First-principles data

r2SCAN ΔSCF on r2SCAN+rVV10 geometries gives a surface Mo atom (bonded to 10 Mo, and to C of the adsorbate; level with the adsorbate-free surface's top heavy atom; one of 8 alike) beside the adsorbed product of the step AlMe* → Al* + Me* (earlier: AlMe3 monomer dissociates at its bond to Me, then the fragment gives Me to the face) on bare Mo(110) surface (surface coverage 0.89 nm⁻²) (remark: its lab check passed, but had no case like this; the product may have lower forms) a core-level Mo 3d5/2 binding energy (from the Fermi level, calibrated to one measured line) of 227.74 eV, a core-level Mo 3d5/2 binding-energy shift (relative to the substrate's own line) of -0.16 eV, an initial-state part of the Mo 3d5/2 shift (relative to the substrate's own line) of -0.03 eV and a final-state (screening) part of the Mo 3d5/2 shift (relative to the substrate's own line) of -0.13 eV.